formula, symmetry, case, theory, surface energy [J/m²]
(10-12)-oriented NiCeGe surface, "P63/mmc, No. 194", -, r²SCAN, 1.18
(01-12)-oriented RhTi11B24 surface, "R-3m, No. 166", -, r²SCAN, 3.43
ScPtGe, Pnma, (100) surface, r²SCAN, 1.51
(111)-oriented AgRu16Si15 surface, "Fm-3m, No. 225", -, r²SCAN, 2.10
(101)-oriented HgCu2SiTe2S2 surface, "C2, No. 5", -, r²SCAN, 0.34
(201)-oriented Ir2FeTh surface, "P4/mmm, No. 123", -, r²SCAN, 1.28
(11-21)-oriented NiAs-type SnCu surface, -, -, r²SCAN, 0.90
GdNi2Sn2, P4/nmm, (001) surface, r²SCAN, 1.28
Ca16Ge15SiO48, P-1, (01-1) surface, r²SCAN, 1.38
(111)-oriented Cu2RhHf surface, "I4/mmm, No. 139", -, r²SCAN, 2.08
(100)-oriented Al16Co7Ti6 surface, "Fm-3m, No. 225", -, r²SCAN, 2.19
Li3MnGa4, I4/mmm, (100) surface, r²SCAN, 0.60
(010)-oriented BiCdSb surface, "P1, No. 1", -, RPBE, 0.13
(10-12)-oriented Sc4TlSe3 surface, "P63/mmc, No. 194", -, r²SCAN+rVV10, 1.05
Zr3Co, P-3m1, (10-11) surface, r²SCAN, 1.47
(100)-oriented AuLaS2 surface, "Pbcm, No. 57", -, r²SCAN, 0.48